DFT results

DFT-PBEsol predicts that Ir1 Mo1 Rh1 V1 [Pmmm] has a lowest zone-center optical phonon frequency (negative if imaginary) of 110.8 1/cm, an EPC constant λ of 0.619 and an electron mean free path (EMFP) at room temperature of 5.657 nm.
hybrid DFT (HSE06) predicts that As1 P1 Zr1 [P4/nmm] has a calculated band gap of 0.00 eV.
rVV10 predicts that Co4Al2InGe [Pmmm] (remark: doubtful: it includes the strain energy of another functional's geometry) has a mixing energy relative to Co4Al3Ge and Co4In3Ge in the Pmmm structure of 45.70 meV/atom.
DFT (r2SCAN) gives As2 Pt1 [C2/c] (remark: without LO-TO splitting) a highest optical phonon frequency at Γ of 291 1/cm.
PET-OMat-S (machine-learned potential) predicts that Al2 Cu1 Si1 Sr1 [C2] has a volume of 19.6 Å³ per atom.
hybrid DFT (HSE06) gives Cl4 Hg1 Pb1 Tl2 [C2/m] a calculated band gap of 2.86 eV.
DFT-PBEsol gives Li1 Na1 Te1 [P-62m] a static dielectric constant ε0 of 10.7.
rVV10 predicts that Bi2STeBr2 [P3m1] (on the lattice of Bi2STeCl2) has a lowest zone-center optical phonon frequency (negative if imaginary) of 28.65 1/cm.